First-principles data

| Formula | Case | Method | Remark | Result |
|---|---|---|---|---|
| OH-terminated α-cristobalite SiO₂(101), 4.9 single SiOH/nm² | reaction O-H* + Zr(NEtMe)4 → O-Zr(NEtMe)3* + HNEtMe (first ligand exchange), 1.63 nm² slab cell | HSE06-D3(BJ)//r2SCAN+rVV10 | not checked against measurements; other bonds change too | ΔE_rxn from the separated reactants to the separated products -2.91 eV; reaction energy from separated reactants to adsorbed products, before desorption -3.18 eV; product desorption energy 0.26 eV |
| Ca-doped anatase TiO₂ with 1 Ca substituting for Ti and 1 oxygen vacancy per 8 formula units | lowest in energy of the configurations sampled, Cm structure relaxed to zero stress, undistorted anatase axes a ≤ b | LDA | the same calculation in r2SCAN+rVV10 missed its lab check; the anatase cell is probably only metastable; the cell is polar, so this may be a frozen ferroelectric's response | frequency of the a-polarised soft phonon 148 cm^-1; frequency of the soft mode polarized along b 140 cm^-1; wavenumber of the soft transverse optical phonon polarised along c 365 cm^-1; fraction of the a-axis ionic permittivity due to the soft mode 0.28; soft-mode share of the b-axis lattice permittivity 0.23; soft-mode fraction of the ionic dielectric constant along c 0.31 |